According to DFT (r2SCAN), a hydrogen interstitial defect (H_i) in cubic CoSi2 (cobalt disilicide) (space group Fm-3m) (another low-energy site, H with 2 Si and 2 Co neighbors, 1.33 Å from the nearest ideal Si lattice position) has a lowest of the three local vibrational mode energies of H (host atoms fixed) of 45 meV, an intermediate ħω of the three localized H modes in a rigid host lattice of 67 meV and a highest H vibrational frequency ħω in the rigid-lattice approximation of 238 meV.

According to DFT (r2SCAN), hydrogen interstitial migration in tetragonal Nb4N3 (space group I4/mmm) (rate-limiting transition state for 3D diffusion, H adjacent to 1 N) has an energy ħω of the lower of the two H modes transverse to the diffusion path (frozen lattice) of 205 meV and a vibrational quantum of H for the higher of two modes orthogonal to the reaction coordinate (rigid host) of 345 meV.